DFT results

According to HSE06, a complex of substitutional gallium and substitutional indium in silicon-I (charge -1, spin 1/2, about C3v symmetry, nucleus: Ga with 3 Si at 2.36 to 2.37 Å and 1 In at 2.68 Å, part of the defect and with the most spin) (remark: the isotropic part lacks core polarization) has an isotropic hyperfine parameter a(⁶⁹Ga) of 30.5 MHz and a ⁶⁹Ga anisotropic hyperfine parameter b (A∥ = a + 2b) of 83.8 MHz.

At the LAK on r2SCAN geometries level, an In atom (bonded to 6 O; 3.48 Å from the defect) at an O vacancy (charge 0; the missing O was bonded to 2 Ga and 1 Zn; nearest metals Ga at 1.4 Å, Ga at 1.5 Å, Zn at 2.8 Å, In at 2.9 Å and In at 3.4 Å) in amorphous-phase InGaZnO4 (remark: such values missed their lab check, which had only other elements; a learned potential made the glass; includes a lasting rearrangement of the glass) shows a QCC C_Q for In-115 of -332 MHz.

According to r2SCAN+rVV10, HfCl4 on clean Ti(0001) (coverage 0.84 per nm², intact) (remark: this method missed its lab check; may include a change of the slab's magnetic state; the slab's magnetism is unchecked; the slab's magnetism is probably much exaggerated; at best metastable, as a reacted form is lower in r2SCAN+rVV10) has an adsorption energy (negative if bound) of -4.27 eV.

At the collision-limit rate theory on r2SCAN-D4//ωB97X-D3(BJ) level, the gas-phase ligand exchange HfF4 + Al(CH3)2Cl → HfClF3 + Al(CH3)2F (remark: not checked against measurements; no saddle was found, and the real rate may be far lower; the pair may be trapped as a complex) shows a log10 of an upper bound on the high-pressure-limit rate coefficient in cm³ molecule⁻¹ s⁻¹ at 100 °C of -9.6, a log10 of an upper bound on the high-pressure-limit rate coefficient in cm³ molecule⁻¹ s⁻¹ at 200 °C of -9.6, a log10 of an upper bound on the high-pressure-limit rate coefficient in cm³ molecule⁻¹ s⁻¹ at 300 °C of -9.5 and a log10 of an upper bound on the high-pressure-limit rate coefficient in cm³ molecule⁻¹ s⁻¹ at 400 °C of -9.5.

According to r2SCAN+rVV10, the removal of one surface atom as CF(g) on F-covered diamond(100) at 2.0 F atoms/nm², starting from the clean (2×1) symmetric-dimer surface (1.01 nm² cell) (remark: not checked against measurements; an upper bound; its electronic state is in doubt; r2SCAN+rVV10's magnetism here may be an artefact) has a minimum removal energy over the sites sampled, any ligands coming from the surface of 8.28 eV.

At the r2SCAN+rVV10 level, the reaction Ru(dmbd)(CO)3 → C9H9O3Ru* + H* (by C-H scission; Ru(dmbd)(CO)3 = tricarbonyl(2,3-dimethylbutadiene)ruthenium) on native cobalt oxide, modelled as wurtzite CoO(0001) with 5.7 bridging OH/nm² (1.40 nm² cell) shows a H–O separation at the saddle point for the bond that forms of 1.25 Å, a C–Co separation at the saddle point for the bond that forms of 2.26 Å, a dTS(C–H) of the bond cleaved in the reaction of 1.40 Å and a lower limit of the transition-state imaginary frequency of 1168 1/cm.

At the HSE06 level, an O vacancy near the interface of SiO2 on the polar faces of 4H-SiC (3.1 Å into the amorphous SiO2 from interface 1, the Si face, (0001), of 4H-SiC against SiO2, total charge 0, reaction: Si-Si + H2O → Si-OH + H-Si) (remark: one path at one site in one model; a route with other bond changes is lower; not checked against measurements) shows a forward energy barrier of 3.18 eV and a backward barrier of 3.98 eV.

At the r2SCAN level, an In atom (bonded to 5 O; 3.92 Å from the defect) at an O vacancy holding one H (charge -1; as H on metal; the missing O was bonded to 3 In; nearest metals In at 2.1 Å, In at 2.1 Å, In at 2.2 Å, Ga at 3.3 Å and In at 3.3 Å) in amorphous In-Ga-Zn oxide (In:Ga:Zn = 2:1:2) (remark: not checked against measurements; a learned potential made the glass; metals trap two of the electrons, and in HSE06 such forms are almost never as stable as charge +1; without the cell's charged background, about 0.2 eV higher per unit of positive charge; with the core hole its sign may differ) shows an initial-state In 1s binding energy relative to the average for indium in the defect-free film of 0.17 eV and an In 1s binding energy shift without final-state effects, relative to the same atom in the absence of the defect of -0.04 eV.

At the HSE06 ΔSCF on r2SCAN+rVV10 geometries level, a C atom (in C12H15HfO; bonded to H, 2 C and Hf; one of 8 alike) of the adsorbed product of the step O-Hf(MeCp)2(OMe)* + H2O + H2O → O-Hf(MeCp)2(OH)* + MeOH + H2O (earlier: Hf(MeCp)2Me(OMe) binds at O-H and loses Me as CH4) on α-cristobalite SiO2(101) with 4.9 single silanols per nm² (coverage 0.61 per nm²) (remark: not checked against measurements; the product may have lower forms) shows a core-level C 1s binding-energy shift (relative to C bonded to H, 2 C and Hf in gaseous Hf(MeCp)2Me(OMe), 1.42, 1.42 and 2.50 Å from its heavy neighbours) of 0.49 eV.

At the r2SCAN-D4/SMD//B3LYP-D4 with no outer waters level, the aqueous conversion of [Cu(C6H5O)(H2O)5]⁺ (octahedral, doublet, ligand bound by 1 phenolic O) to [Cu(C6H5O)(H2O)4]⁺ (square pyramidal, doublet, ligand bound by 1 phenolic O) (balanced by liquid water; ligand, in any protonation state: phenolate) (remark: not checked against measurements) shows a standard Gibbs free energy change at 25 °C of -0.3 kJ mol⁻¹.

According to transition-state theory on optB88-vdW//r2SCAN+rVV10, the reaction O-H* + Mo(MeCp)(CO)2(NO) → O-Mo(CO)2(NO)* + MeCpH (Mo(MeCp)(CO)2(NO) = dicarbonyl(methylcyclopentadienyl)(nitrosyl)molybdenum) on TiN(111), with a full layer of O in the places of the next N, and H on one O in three (0.93 nm² cell, gas at 10 Pa) (remark: r2SCAN+rVV10 missed its lab check on sticking probabilities; the path was followed in a higher electronic state) has a log10 of the net turnover frequency in s⁻¹ at 150 °C, neglecting competing reactions of -6.6, a log10 of the net turnover frequency in s⁻¹ at 250 °C, neglecting competing reactions of -5.7, a log10 of the net turnover frequency in s⁻¹ at 350 °C, neglecting competing reactions of -5.1 and a log10 of the net turnover frequency in s⁻¹ at 450 °C, neglecting competing reactions of -4.6.

At the r2SCAN ΔSCF on r2SCAN+rVV10 geometries level, an F atom (bonded to Ge of the surface; one of 3 alike) of reacted ClF3 (split into Cl (on Ge) and 3 × F (on Ge)) on bare (100)-oriented germanium surface with asymmetric dimers in a primitive (2×2) pattern (coverage 0.78 per nm²) (remark: not checked against measurements; other products may be lower) shows a ΔEB(F 1s) vs. the mean for inequivalent Cl-bound F in ClF3(g) of -4.37 eV, an initial-state part of the F 1s shift (relative to F bonded to Cl in gaseous ClF3, the mean over its unlike such atoms) of -2.38 eV and a final-state (screening) part of the F 1s shift (relative to F bonded to Cl in gaseous ClF3, the mean over its unlike such atoms) of -1.99 eV.

According to rev-vdW-DF2, the reaction Sc(acac)2* → Sc(acac)* + acac* on Al/Sc-terminated Al3Sc(111) (acac: acetylacetonate) (remark: this method missed its lab check; an earlier saddle may be higher) has an activation energy (Ea) relative to the adsorbed reactant state of 0.76 eV.

According to rev-vdW-DF2, the SiHN(CH3)2* fragmentation step giving N(CH3)2* + SiH* on an Mo(111) slab has a N–Si distance in the transition state, breaking bond of 2.52 Å, a magnitude of the TS imaginary frequency with the slab atoms held fixed of 183 1/cm, a net charge on the adsorbate at the saddle point (Bader partitioning) of -0.77 e and a ZPE(TS) − ZPE(reactant state) of -0.06 eV.

At the ωB97M-V//PBE0-D3(BJ) level, the gas-phase reaction AlCl2Br → AlCl2 + Br (remark: not checked against measurements) shows a BDE at 298 K of 410.2 kJ mol⁻¹, a Gibbs free energy change of the reaction at 298 K and 1 bar of 371 kJ mol⁻¹, a Gibbs free energy change of the reaction at 500 K and 1 bar of 344 kJ mol⁻¹ and a Gibbs free energy change of the reaction at 700 K and 1 bar of 318 kJ mol⁻¹.

At the HSE06 on r2SCAN geometries level, an O atom (bonded to 1 In and 3 Zn; 3.36 Å from the defect) at an O vacancy (charge 0; the missing O was bonded to 1 In and 3 Zn; nearest metals Zn at 1.5 Å, Zn at 1.7 Å, Zn at 1.8 Å, In at 2.3 Å and Zn at 3.3 Å) in non-crystalline In–Ga–Zn oxide with [In]:[Ga]:[Zn] = 1:1:4 (remark: such values missed their lab check; a learned potential made the glass) shows a ¹⁷O C_Q of 2.15 MHz.